CsZnCd<sub>3</sub>PAs<sub>2</sub> (space group Fmmm, #69) | N12 (remark: doubtful: the cell and its end members may not have kept one structure) | energy of mixing from CsZn4PAs2 and CsCd4PAs2 in the P4/mmm structure 20.52 meV/atom